DFT results

Calculations on a shorted capacitor of wurtzite AlN (0001) between SrO-ended SrMoO3(001) electrodes (8 cation planes thick, cubic perovskite SrMoO3 strained to fit the film, single domain, at the interface that the polarization points away from) with r2SCAN+rVV10 (remark: not checked against measurements; an electrode reconstructed; an interface reacted) yield an areal density of N(film)–Mo(electrode) contacts of 1.3 per nm², a d_min(N_film–Mo_electrode) of 1.73 Å, an interatomic distance averaged over N(film)···Mo(electrode) contacts of 1.73 Å, an areal density of Al(film)–O(electrode) contacts of 4.0 per nm², a d_min(Al_film–O_electrode) of 1.88 Å and an interatomic distance averaged over Al(film)···O(electrode) contacts of 1.88 Å. With r2SCAN+rVV10, we obtain for the MoN(0001)/w-Ga0.67Sc0.33N(0001)/MoN(0001) junction in short circuit with Mo termination of both electrodes (8 cation planes thick, ordered alloy with zigzag chains of the rarer cation, NiAs-type MoN strained to fit the film, single domain, at the interface that the polarization points toward) (remark: not checked against measurements; an interface reacted; the film reconstructed here) an areal density of N(film)–Mo(electrode) contacts of 31.7 per nm², a d_min(N_film–Mo_electrode) of 2.04 Å, an interatomic distance averaged over N(film)···Mo(electrode) contacts of 2.06 Å, an areal density of Ga(film)–Mo(electrode) contacts of 14.1 per nm², a d_min(Ga_film–Mo_electrode) of 2.61 Å and an interatomic distance averaged over Ga(film)···Mo(electrode) contacts of 2.88 Å.